DFT results

[PET-OMat-S (machine-learned potential)] TlLuTe2 (R-3m), on the lattice of TlSbTe2 (remark: without LO-TO splitting): ω_max(Γ) = 126 cm-1